Computed values

compound	system	method	remark	result
bare NiSi(010), in the setting Pnma, whose b is the shortest axis versus amorphous SiO2 with 4.1 OH per nm²	initial uptake of Mo(CO)6 with no inhibitor, precursor at 10 Pa	transition-state theory on r²SCAN+rVV10 (no better than guessing on published processes)	this method missed its lab check on sticking probabilities; first steps on ideal surfaces, not a film's selectivity; one patch of a glass that a learned potential made; the slab has a lower form; this approach missed its lab check on selectivity	log10 of the uptake rate on NiSi(010) over that on SiO2 at 250 °C 6.4; log10 of the uptake rate on NiSi(010) over that on SiO2 at 350 °C 5.3
pristine Ru(0001)	reaction Ru(tmm)(CO)3 → C7H5O3Ru* + H* (by C-H scission; Ru(tmm)(CO)3 = tricarbonyl(trimethylenemethane)ruthenium) at a full inhibitor layer of butyltrihydroxysilane (bound by Si(nBu)(OH)3 → SiC4H11O3* + ½ H2; 5.1 per nm²), less one molecule per cell,, 1.57 nm² supercell	r²SCAN+rVV10	an unconfirmed saddle; the reference layer relaxed to a lower form	C–H distance of the forming or breaking bond in the activated complex 1.49 Å; H–Ru distance of the forming or breaking bond in the activated complex 3.18 Å; C–Ru distance of the forming or breaking bond in the activated complex 2.21 Å
amorphous SiO2 with 4.1 OH per nm²	MoCl5 adsorbed on a full inhibitor layer of benzoic acid (bound by PhCOOH + OH* → C7H5O2* + H2O; 3.4 per nm²), 1.45 nm² cell, gas at 10 Pa	transition-state theory on r²SCAN+rVV10	not checked against measurements; one patch of a glass that a learned potential made; the slab has a lower form; with estimated vibrations	log10 of the fractional coverage of physisorbed or chemisorbed intact molecules in equilibrium with the gas at 400 °C, not counting reactions -8.2
a-HfO2 with an OH site density of 6.7 sites/nm²	Hf(NO3)4 adsorbed on a full inhibitor layer of acetic acid (bound by AcOH + OH* → C2H3O2* + H2O; 6.7 per nm²), less one molecule per cell,, 1.19 nm² supercell	transition-state theory on ωB97M-V//r²SCAN+rVV10	not checked against measurements; one patch of a glass that a learned potential made; with estimated vibrations	Arrhenius activation energy of molecular desorption at 250 °C 1.62 eV; base-10 logarithm of the rate constant for desorption of the intact molecule in s⁻¹ at 150 °C 1.4; base-10 logarithm of the rate constant for desorption of the intact molecule in s⁻¹ at 250 °C 5.1; base-10 logarithm of the rate constant for desorption of the intact molecule in s⁻¹ at 350 °C 7.6
TiN(111), with a full layer of O in the places of the next N, and H on one O in three	reaction O-H* + Ru(PhEt)(Et-chd) → O-Ru(Et-chd)(PhEt·H)* (Ru(PhEt)(Et-chd) = (1-ethyl-1,4-cyclohexadiene)(ethylbenzene)ruthenium), 0.93 nm² cell	optB88-vdW//r²SCAN+rVV10	not checked against measurements; the path runs on past a lower product	reaction energy from the separated reactants to the adsorbed products -0.55 eV
bare W(110)	reaction [C6H5N]H* + MoO2(acac)2 → [C6H5N]MoO2(acac)* + Hacac (MoO2(acac)2 = bis(acetylacetonato)dioxomolybdenum) at a full inhibitor layer of aniline (bound by aniline → C6H6N* + ½ H2; 2.7 per nm²), 1.48 nm² cell	r²SCAN+rVV10	not checked against measurements	reaction energy from the separated reactants to the adsorbed products -2.17 eV; reaction energy from the separated reactants to the separated products -1.81 eV
bare Co(0001)	reaction CoCp2 → Co(C5H5)* + C5H5* (CoCp2 = bis(cyclopentadienyl)cobalt) at a full inhibitor layer of acetic acid (bound by AcOH → C2H3O2* + ½ H2; 6.8 per nm²), less one molecule per cell,, 1.47 nm² cell, gas at 10 Pa	transition-state theory on rev-vdW-DF2//r²SCAN+rVV10	not checked against measurements; a structure isn't fully relaxed; from a constrained structure, not a true saddle; its electronic state is in doubt; the final products' energy is unknown; the inhibitors move aside, over an unknown barrier; with estimated vibrations	log10 of the net turnover frequency in s⁻¹ at 150 °C, neglecting competing reactions -46.5; log10 of the net turnover frequency in s⁻¹ at 250 °C, neglecting competing reactions -37.9; log10 of the net turnover frequency in s⁻¹ at 350 °C, neglecting competing reactions -32.0
a-Al2O3 with an OH site density of 7.2 sites/nm²	bis(acetylacetonato)dioxomolybdenum adsorbed on a full inhibitor layer of acetylacetone (enol) (bound by Hacac + OH* → C5H7O2* + H2O; 3.6 per nm²), less one molecule per cell,, 10 Pa gas pressure, 1.11 nm² cell	transition-state theory on HSE06-D3(BJ)//r²SCAN+rVV10	not checked against measurements; crowded by its periodic images; one patch of a glass that a learned potential made; the slab has a lower form; with estimated vibrations	log10 of the fractional coverage of physisorbed or chemisorbed intact molecules in equilibrium with the gas at 250 °C, not counting reactions -4.8
disordered RuO2 layer on Ru(0001), with 3.8 OH per nm² (a model of ruthenium's native oxide)	tetrakis(dimethylamido)hafnium adsorbed on a full inhibitor layer of pyridine (bound by pyridine → pyridine*; 1.9 per nm²), less one molecule per cell,, 1.57 nm² cell	transition-state theory on rev-vdW-DF2//r²SCAN+rVV10	not checked against measurements; its electronic state is in doubt; one patch of a glass that a learned potential made; with estimated vibrations	Arrhenius activation energy of molecular desorption at 250 °C 1.58 eV; base-10 logarithm of the rate constant for desorption of the intact molecule in s⁻¹ at 150 °C 3.3; base-10 logarithm of the rate constant for desorption of the intact molecule in s⁻¹ at 250 °C 7.0; base-10 logarithm of the rate constant for desorption of the intact molecule in s⁻¹ at 350 °C 9.4
amorphous Si2N2O with 1.7 NH2, 3.4 OH and 3.4 NH per nm²	reaction O-H* + RuCp2 → O-Ru(C5H5)* + CpH (RuCp2 = bis(cyclopentadienyl)ruthenium), 1.18 nm² cell, gas at 10 Pa	transition-state theory on r²SCAN+rVV10	this method missed its lab check on sticking probabilities; its edge-sharing tetrahedra may be unusually reactive; one patch of a glass that a learned potential made; the product can fall back, so it assumes a further step that takes 1 s; the slab has a lower form	log10 of the net turnover frequency in s⁻¹ at 150 °C, neglecting competing reactions -21.5; log10 of the net turnover frequency in s⁻¹ at 250 °C, neglecting competing reactions -16.8; log10 of the net turnover frequency in s⁻¹ at 350 °C, neglecting competing reactions -13.3; log10 of the net turnover frequency in s⁻¹ at 450 °C, neglecting competing reactions -10.9
Si(100)-(2×1), with one H on each dimer atom	reaction MoOCl4 → MoOCl3* + Cl* (opening one of the surface's Si-Si bonds), 1.18 nm² cell	rev-vdW-DF2//r²SCAN+rVV10	r2SCAN+rVV10 missed its lab check on barriers; a higher saddle may lie on the way; a spin crossing wasn't calculated; an electron probably moves on adsorption; an unconfirmed saddle; its electronic state is in doubt; the path was followed in a higher electronic state	reaction barrier from the adsorbed state 1.12 eV
bare Cu(111)	bis(cyclopentadienyl)dimethylhafnium adsorbed on a full inhibitor layer of 3-hexyne (bound by hexyne → C6H9* + ½ H2; 2.7 per nm²), less one molecule per cell,, 1.48 nm² cell	r²SCAN+rVV10	not checked against measurements	molecular adsorption energy, E(surface + molecule) − E(surface) − E(molecule) -0.99 eV
clean C54-TiSi2(001)	reaction C5H13O2Si* + H2O → C5H14O3Si + H* at a full inhibitor layer of trimethoxy(propyl)silane (bound by Si(nPr)(OMe)3 → SiC5H13O2* + CH3O*; 1.3 per nm²), 1.57 nm² supercell	rev-vdW-DF2//r²SCAN+rVV10	r2SCAN+rVV10 missed its lab check on layers' densities and losses; other bonds change too; the slab has a lower form	reaction energy from the separated reactants to the adsorbed products -0.72 eV; reaction energy from the separated reactants to the separated products 0.80 eV; gaseous product desorption energy 1.51 eV
pristine Pt(111)	reaction MoO2(acac)2 → MoO(acac)2* + O* (MoO2(acac)2 = bis(acetylacetonato)dioxomolybdenum), 1.67 nm² supercell	r²SCAN+rVV10	an unconfirmed saddle; its electronic state is in doubt	lower bound on ν_imag of the transition state 47 cm^-1
hydroxylated wz-ZnO(0001) slab with a bridging OH surface density of 5.6 nm⁻²	reaction HfCl4 → HfCl3* + Cl* at a full inhibitor layer of (dimethylamino)trimethylsilane (bound by SiMe3(NMe2) + H* → SiC3H9* + C2H7N; 2.8 per nm²), less one molecule per cell,, 10 Pa gas pressure, 1.44 nm² cell	transition-state theory on optB88-vdW//r²SCAN+rVV10	not checked against measurements; the polar slab has an unscreened field; the product can fall back, so it assumes a further step that takes 1 s; with estimated vibrations	log10 of the net turnover frequency in s⁻¹ at 150 °C, neglecting competing reactions -4.5; log10 of the net turnover frequency in s⁻¹ at 250 °C, neglecting competing reactions -3.5; log10 of the net turnover frequency in s⁻¹ at 350 °C, neglecting competing reactions -2.8
NH2/NH-terminated amorphous Si3N4 (4.3 NH2/nm², 4.3 NH/nm²)	reaction N-H* + APTES → N-Si(OEt)2(C3H8N)* + EtOH (APTES = (3-aminopropyl)triethoxysilane), 10 Pa gas pressure, 1.16 nm² cell	transition-state theory on r²SCAN+rVV10	this method missed its lab check on sticking probabilities; a higher saddle may lie on the way; an unconfirmed saddle; an upper limit; crowded by its periodic images; from a constrained structure, not a true saddle; its edge-sharing tetrahedra may be unusually reactive; one patch of a glass that a learned potential made; the slab has a lower form; with estimated vibrations	log10 of the net turnover frequency in s⁻¹ at 150 °C, neglecting competing reactions -6.6; log10 of the net turnover frequency in s⁻¹ at 250 °C, neglecting competing reactions -6.2; log10 of the net turnover frequency in s⁻¹ at 350 °C, neglecting competing reactions -5.9; log10 of the net turnover frequency in s⁻¹ at 450 °C, neglecting competing reactions -5.7